Calculated properties

[HSE06 on r²SCAN geometries] InGaZnO4 in the amorphous phase, Ga atom (bonded to 4 O; 3.00 Å from the defect) at an O vacancy (charge 0; the missing O was bonded to 1 In and 2 Zn; nearest metals Zn at 1.9 Å, In at 1.9 Å, Zn at 2.3 Å, Ga at 2.8 Å and Ga at 3.0 Å) (remark: such values missed their lab check; a learned potential made the glass): NQCC C_Q for Ga-71 = 12.6 MHz